Task: estimate the transition-state theory on HSE06-D3(BJ)//r2SCAN+rVV10 result for the reaction Si-H* + Mo(PhEt)2 → Si-Mo(PhEt)(PhEt·H)* (Mo(PhEt)2 = bis(ethylbenzene)molybdenum) on silicon (100) surface, 2×1 dimer reconstruction, with one hydrogen atom on each dimer atom (in-plane cell area 1.18 nm², pressure of the gas 10 Pa) (remark: r2SCAN+rVV10 missed its lab check on sticking probabilities; a lower path may exist; a structure isn't fully relaxed; an electron probably moves on adsorption; crowded by its periodic images; the saddle may be that of another motion).
Answer: lg(r_f / s⁻¹) per site, reverse reaction excluded, T = 250 °C -8.0

Task: estimate the transition-state theory on optB88-vdW//r2SCAN+rVV10 result for the reaction MoCl5 → MoCl4* + Cl* at a full inhibitor layer of pyridine (bound by pyridine → C5H4N* + ½ H2; 4.6 per nm²) on clean (110) surface of molybdenum (in-plane cell area 1.54 nm², pressure of the gas 10 Pa) (remark: not checked against measurements; each molecule is taken to wait as the bound ion; the adsorbed precursor is ionized, so this holds only at about one per cell; with estimated vibrations).
Answer: lg(r_f / s⁻¹) per site, reverse reaction excluded, T = 400 °C 4.1